DFT results

Task: estimate the r2SCAN+rVV10//rev-vdW-DF2 result for SiClCH₂CHCH₂ on the Ni/Si-terminated (111) surface of NiSi (remark: the same calculation in rev-vdW-DF2 missed its lab check; the surface itself rearranges).
Answer: formation energy w.r.t. CH₄(g) + SiH₄(g) + HCl(g) + H₂(g) 0.05 eV

Task: estimate the PBE0-D3(BJ)//ωB97X-D3(BJ) result for the gas-phase silylation SnCl4 + SiH2Cl2 → Sn(SiHCl2)Cl3 + HCl (remark: not checked against measurements).
Answer: enthalpy of the singlet transition state relative to the separated reactants at 298 K 187.5 kJ/mol

Task: estimate the optB88-vdW//rev-vdW-DF2 result for the reaction N(CH3)2* + HI* → HN(CH3)2* + I* on W(110) (remark: the same calculation in rev-vdW-DF2 missed its lab check).
Answer: activation barrier with respect to the separately adsorbed reactants 0.40 eV

Task: estimate the r2SCAN+rVV10 result for antipolar Pbca-ZrO₂ with 6.25% of the host cations replaced by yttrium and 1.56% of the oxygen sites left vacant to compensate (in-plane cell vectors of the polar phase's (001) plane scaled by -2% biaxial strain, own orientation of lowest energy, one special quasi-random Zr₃₀Y₂O₆₃ cell).
Answer: CN_eff(Y) 6.4, mean bond length of yttrium atoms 2.258 Å, CN_eff(Zr) 6.7, mean bond length of zirconium atoms 2.147 Å, CN_eff(O) 3.4 and mean bond length of oxygen atoms 2.149 Å

Task: estimate the r2SCAN + Landauer transport result for Cl substituting for Co at the Σ9 (221)[1-10] symmetric tilt grain boundary in fluorite CoSi2 (with 0.79 solute atoms per square nanometre) (remark: this method missed its lab check on pure metals' clean boundaries; may not be converged).
Answer: additional specific resistance due to the solute -0.14 fΩ m², specific resistance 1.84 fΩ m², 1 − T̄ (T̄ = mean electron transmission probability) 59.9 % and conductance per area from the Landauer formula 0.3258 ×10¹⁵ S/m²

Q: What does PBEsol ΔSCF on r2SCAN+rVV10 geometries give for a surface In atom (bonded to 5 O; 1.4 Å below the surface's top heavy atom) of am-InGaZnO₄ with a surface OH concentration of 6.9 per nm² (remark: its lab check passed, but had no case like this; one small patch, and a learned potential made the glass; the surface is metastable, as it has a lower form)?
A: The In 3d5/2 binding energy shift relative to the substrate peak is 0.70 eV.

Q: What does r2SCAN-D4//ωB97X-D3(BJ) give for the electron-attachment-induced fragmentation of vapor-phase BF₂I into BFI⁻ and neutral F (remark: not checked against measurements)?
A: The minimum energy thermochemically required for the reaction at 0 K is 5.23 eV.

Task: estimate the a collision-limit estimate on r2SCAN-D4//PBE0-D3(BJ) result for the gas-phase reaction LiEt → Li + Et (remark: not checked against measurements).
Answer: log10 of the upper-bound first-order rate constant (s⁻¹) in the high-pressure limit at 200 °C 1.2, log10 of the upper-bound first-order rate constant (s⁻¹) in the high-pressure limit at 300 °C 3.8 and log10 of the upper-bound first-order rate constant (s⁻¹) in the high-pressure limit at 400 °C 5.7

Task: estimate the DFT-r2SCAN result for SiGe (F-43m) at a substitutional In doping level of 8.7×10²⁰ cm⁻³ (Ge-site dopant fraction x = 3.7%) (long-range-ordered alloy, regularly spaced neutral dopants, constrained to the pristine r2SCAN cell, no SO coupling) (remark: not checked against measurements).
Answer: ratio of free-hole concentration to dopant concentration 1

Q: What does rev-vdW-DF2 give for N(CH₃)₃* on Cu(111) (remark: this method missed its lab check on binding energies)?
A: The Gibbs free energy change on adsorption (harmonic) at 200 °C and 10 Pa is 0.43 eV, the Gibbs free energy change on adsorption (harmonic) at 300 °C and 10 Pa is 0.68 eV and the Gibbs free energy change on adsorption (harmonic) at 400 °C and 10 Pa is 0.92 eV.

Task: estimate the DFT-HSE06 result for CaPtGe (space group Pnma) (r2SCAN structure, axes b < a < c).
Answer: ⟨v_F⟩ 7.00 ×10⁵ m/s

Q: What does DFT-PBEsol give for tin-alloyed rutile TiO₂ containing 1 Sn in place of Ti per 8 formula units ((110) film clamped to the lattice of IrO2, space group P1, the ideal rutile cell's axes a ≤ b, single domain at 0 K and fixed strain) (remark: the same calculation in r2SCAN+rVV10 missed its lab check; the cell is polar, so this may be a frozen ferroelectric's response; undoped rutile TiO2 comes out much too soft)?
A: The lowest principal static dielectric constant is 92.3, the second-largest principal static dielectric constant is 155 and the highest principal value of the static permittivity tensor is 370.